First-principles data

## pyrite-type PdS2 (space group Pa-3)
WC results
density of states within about 0.4 eV of the Fermi level: 0.562 states/eV per atom

## cubic WCoSr2S6 (space group No. 225), at 8 GPa
LDA results
net moment: 0.06 μB per atom

## hexagonal MnPbS3 (space group No. 186)
MACE-MPA-0 (machine-learned potential) results
remark: without LO-TO splitting
top optical phonon: 312 cm⁻¹

## rhombohedral AgAlO2 (silver aluminum oxide) (space group No. 160), at 4.5 GPa
GGA-PBE results
lattice constant a: 2.869 Å
lattice constant c: 18.22 Å
density: 6.398 g/cm³
mean distance to the nearest neighbour: 1.980 Å
shortest distance from Al to its first shell of neighbours: 1.906 Å
longest distance from Al to its first shell of neighbours: 1.943 Å

## tetragonal VTaS8 (space group No. 89), using the TaNbS8 cell parameters
GGA-PBE results
mean distance to the nearest neighbour: 2.283 Å
mean distance from the V site to its 8 nearest neighbours: 2.512 Å

## NbCl5 (space group P21/c)
PET-OMat-S (machine-learned potential) results
remark: doubtful: it includes the strain energy of another functional's geometry
energy relative to the I4/m structure: -83.62 meV/atom

## orthorhombic CrPdNa4O5 (space group No. 63)
r²SCAN results
net moment: 0.18 μB per atom

## tetragonal Mo4W2TaTi (space group No. 123), +2.25% (001) biaxial strain
LDA results
volume: 15.8 Å³ per atom

## cubic AlFe2Mo (space group No. 225)
SevenNet-0 (machine-learned potential) results
remark: not the ground state
volume: 12.5 Å³ per atom

## Lu2GaBiO6 (space group P-6m2)
LDA results
volume: 13.6 Å³ per atom

## monoclinic Al6Co2B4O17 (space group No. 8)
PBE+U results
largest spin moment on one atom: 2.700 μB

## rhombohedral Al4NiCu3 (space group No. 146)
PET-OMat-S (machine-learned potential) results
energy of formation: -0.30 eV per atom

## InSbOF5 (space group C2/m)
HSE06@PBE results
calculated band gap: 1.33 eV

## orthorhombic Ti2NbHfO8 (space group No. 47), (001) plane strained biaxially by -3.6%, remaining dimensions unchanged
MACE-MPA-0 (machine-learned potential) results
energy relative to the unstrained cell: 57.33 meV/atom
mean in-plane stress, positive in tension: -24.16 GPa

## tetragonal NiO (nickel(II) oxide) (space group No. 131), +2% strain along [100], no Poisson relaxation
GGA-PBE results
lowest optical phonon at the zone centre (negative if imaginary): 204.6 cm⁻¹

## rhombohedral Al2CoFeAs2 (space group No. 166)
GGA-PBE results
lattice constant a: 3.849 Å
lattice constant c: 21.10 Å
density: 5.862 g/cm³
mean distance to the nearest neighbour: 2.420 Å
shortest distance from Co to its first shell of neighbours: 2.403 Å
longest distance from Co to its first shell of neighbours: 2.413 Å

## tetragonal TiSnPb2O6 (space group No. 99), (001) plane strained biaxially by +2%, remaining dimensions unchanged
GGA-PBEsol results
energy relative to the unstrained cell: 10.62 meV/atom
mean in-plane stress, positive in tension: 6.104 GPa

## triclinic SbPF10 (space group No. 2)
PBE0@PBE results
calculated smallest direct gap: 7.341 eV

## cubic TiCo (space group No. 221)
r²SCAN results
net moment: 0.45 μB per atom

## monoclinic VTaO5 (space group No. 6)
GGA-PBE results
lattice constant a: 3.846 Å
lattice constant b: 3.688 Å
lattice constant c: 6.545 Å
density: 5.694 g/cm³
mean distance to the nearest neighbour: 1.833 Å
β of the conventional cell: 101.5 °

## orthorhombic GeS (space group Pnma)
HSE06@PBE results
calculated band gap: 1.74 eV
expt.: band gap 1.6 eV

## monoclinic Ru2Ta2CN3 (space group No. 12)
GGA-PBEsol results
mean distance from the Ru site to its 6 nearest neighbours: 2.223 Å

## Sr2FeNbO6 (space group P4/mmm)
r2SCAN+rVV10 results
volume: 12.6 Å³ per atom

## CoTe (space group P63/mmc)
rSCAN results
density of states within about 0.2 eV of the Fermi level: 0.693 states/eV per atom
mean Fermi velocity: 4.091 10⁵ m/s